compound & symmetry & lab value & functional & heat of formation [eV atom⁻¹] \\
\hline
cubic actinium mononitride (AcN) & Fm$\bar{3}$m, #225 & - & r2SCAN+rVV10 & -1.35 \\
orthorhombic ordered Ga$_{0.8}$Al$_{0.2}$As & Cmc2$_{1}$, #36 & - & r2SCAN+rVV10 & -0.46 \\
YIr4B4 & P42/n & - & DFT (r2SCAN) & -0.62 \\
trigonal BrIMg & P$\bar{3}$m1, #164 & - & DFT (r2SCAN) & -1.45 \\
cubic Pd$_{3}$Tl & Pm$\bar{3}$m, #221 & - & DFT (r2SCAN) & -0.21 \\
tetragonal AsClO$_{2}$Zn & P4mm, #99 & - & r2SCAN+D4 & -1.25 \\
TiTa5S & P4/nmm & - & r2SCAN+rVV10 & -0.45 \\
lanarkite-type O$_{5}$Pb$_{2}$Se & - & - & DFT (r2SCAN) & -1.12 \\
GdNiGe3 & Cmmm & - & DFT (r2SCAN) & -0.59 \\
monoclinic Ge$_{2}$PbRh$_{3}$ & P2$_{1}$/c, #14 & - & DFT (r2SCAN) & -0.45 \\
tetragonal zirconium orthogermanate (ZrGeO$_{4}$) & I4$_{1}$/a, #88 & - & r2SCAN+rVV10 & -2.88 \\
orthorhombic CdSnY & Pnma, #62 & - & DFT (PBEsol) & -0.56 \\
cubic Ir$_{3}$V & Pm$\bar{3}$m, #221 & - & DFT (PBE) & -0.49 \\
AcPt & Fm-3m & - & DFT (PBE) & -1.15 \\
LaTe3 & P21/m & - & rev-vdW-DF2 & -0.90 \\
WAl & P4/nmm & - & DFT (PBE) & -0.09 \\
monoclinic F$_{6}$IrRb$_{3}$ & P2$_{1}$/c, #14 & - & DFT (r2SCAN) & -2.50 \\
hexagonal Ba$_{3}$ScSe$_{3}$Te$_{2}$ & P6$_{3}$/mcm, #193 & - & r2SCAN+rVV10 & -2.07 \\
hexagonal CeGaNi & P$\bar{6}$2m, #189 & - & DFT (PBEsol) & -0.59 \\
triclinic Ag$_{3}$Mo$_{2}$O$_{8}$ & P$\bar{1}$, #2 & - & DFT (r2SCAN) & -1.37 \\
cotunnite-type calcium dihydride & - & formation enthalpy = -45.1 kcal/mol (orthorhombic, C29 type) & DFT (r2SCAN) & -0.67 \\
trigonal Al$_{3}$CuNi & P3m1, #156 & - & DFT (r2SCAN) & -0.46 \\
tetragonal CeOs$_{4}$P$_{3}$ & P4/mmm, #123 & - & DFT (r2SCAN) & -0.52 \\
tetragonal Al$_{26}$Mn$_{16}$Pb$_{5}$ & P4/mmm, #123 & - & DFT (r2SCAN) & -0.22 \\